Calculated properties

compound  symmetry  case  functional  remark  result
Al<sub>3</sub>Y<sub>3</sub>AgCuIn  P-6  -  PET-MAD-S 1.6 (machine-learned potential)  -  formation energy -0.52 eV atom⁻¹
Ag<sub>6</sub>PNbS<sub>8</sub>  P-4m2  -  BEEF-vdW  -  cell volume per atom 31.8 Å^3/atom
CS<sub>2</sub>  Cmce  at 3 GPa  DFT-LDA  -  hole effective mass (harmonic mean over directions) 0.739 mₑ
CsRhSe2  R-3m  -  MACE-MPA-0 (machine-learned potential)  without LO-TO splitting  highest Γ-point phonon frequency 204 cm-1
Sb<sub>3</sub>S<sub>4</sub>  R-3m  -  r2SCAN+rVV10  -  lowest zone-center optical phonon frequency (negative if imaginary) 31.99 cm-1
AgPd<sub>4</sub>Sn  F-43m  -  DFT (r2SCAN)  -  cell volume per atom 17.2 Å^3/atom
Pt<sub>4</sub>Cu<sub>3</sub>Sn  I4/mmm  -  DFT (r2SCAN)  -  lattice constant a 4.030 angstrom; c lattice constant 14.20 angstrom; D<sub>calc</sub> 15.70 g/cm3; average distance from each atom to its closest neighbor 2.652 angstrom
Ga<sub>4</sub>PAsSb<sub>2</sub>  Cm  +6.75% shear strain between [001] and [010]  PET-OMat-S (machine-learned potential)  -  energy relative to the unstrained structure 12.54 meV per atom; shear stress 2.282 GPa
Cs2HI  P4/mbm  +1% biaxial strain in the (001) plane, other dimensions held  PET-OMAD-S+D3(BJ) (machine-learned potential)  -  lowest zone-center optical phonon frequency (negative if imaginary) -37.56 cm-1
MgCdZn<sub>2</sub>Se<sub>2</sub>S<sub>2</sub>  Cm  -  TASK  -  average electron effective mass 0.22 mₑ
Si5S6  C2/m  +1.6% uniaxial strain along [100]  DFT (PBEsol)  -  density of electronic states g(E) within roughly 0.4 eV on either side of the Fermi level 0.290 states/eV per atom; energy relative to the unstrained structure 1.360 meV per atom; applied uniaxial stress (σ > 0 for tension) 1.598 GPa
Sn3PtS8  P-3m1  -  r2SCAN+D3(BJ)  -  formation energy -0.56 eV atom⁻¹
Ni<sub>2</sub>Au<sub>3</sub>CuSn<sub>6</sub>  P-31m  -  MS2  doubtful: it includes the strain energy of another functional's geometry  formation energy -0.27 eV atom⁻¹
ScLi<sub>4</sub>Sn  F-43m  -  DFT (PBEsol)  -  formation energy -0.14 eV atom⁻¹
Ga<sub>7</sub>NAs<sub>6</sub>  R3m  -  PET-OMat-S (machine-learned potential)  -  lowest zone-center optical phonon frequency (negative if imaginary) 31.60 cm-1
CuAgAl<sub>2</sub>S<sub>2</sub>Te<sub>2</sub>  C2  P1 order with 50% unlike pairs  DFT (PBEsol)  -  average electron effective mass 0.17 mₑ
SrCr7O12  Im-3  -  MACE-MPA-0 (machine-learned potential)  -  Voigt–Reuss–Hill shear modulus 61.76 GPa; VRH Young's modulus 166.2 GPa; C11 293.8 GPa; C12 122.4 GPa; C44 49.49 GPa; VRH Poisson's ratio 0.346
NaAlO<sub>2</sub>  P6<sub>3</sub>/mmc  -  PBEsol+D3  -  hole effective mass (harmonic mean over directions) 1.019 mₑ
C<sub>7</sub>H<sub>5</sub>Sb  Pc  -  r2SCAN+D3(BJ)  -  formation energy 0.32 eV atom⁻¹
WSi<sub>8</sub>  I4/mmm  -  MACE-MPA-0 (machine-learned potential)  -  C11 115.3 GPa; C12 139.0 GPa; C13 130.5 GPa; C33 235.8 GPa; C44 37.91 GPa
Ba<sub>2</sub>YAgO<sub>4</sub>  P4/mmm  -  DFT (PBEsol)  -  cell volume per atom 19.7 Å^3/atom
SrCaZr<sub>2</sub>O<sub>6</sub>  P4/mmm  -  evGW0@r2SCAN  -  calculated band gap 5.42 eV
TiV<sub>2</sub>NbO<sub>8</sub>  P2/m  at 5 GPa  DFT (r2SCAN)  -  maximum distance from O to its first-shell neighbors 2.046 angstrom; change in cell volume -2.041 %
Mn7Ni  I4/mmm  -  MACE-MPA-0 (machine-learned potential)  not the ground state  incompressibility 125 GPa